DFT results

formula; case; method; remark; result
a-InGaZnO (In:Ga:Zn = 1:1:4); "O atom (neighbours Zn at 1.94 Å (which has 3 O), Zn at 1.95 Å (4 O), In at 2.07 Å (6 O), Zn at 2.17 Å (5 O); 3.28 Å from the defect) at an O vacancy (charge +1; the missing O was bonded to 4 Zn; nearest metals Zn at 1.8 Å, Zn at 1.9 Å, Zn at 2.0 Å, Zn at 3.0 Å and Zn at 3.3 Å)"; DFT (r2SCAN); "a learned potential made the glass; it may ionize in a larger cell; this form is never the stable one in HSE06"; "s-projected atomic spin population (PAW sphere) 0.005 electrons; p-orbital spin population in the atom's PAW sphere 0.027 electrons"
the reaction CH3CH* + O* → CH2CH* + OH* on Cu(111); -; RPBE//rev-vdW-DF2; not checked against measurements; ΔE of reaction with adsorbates at infinite separation -0.30 eV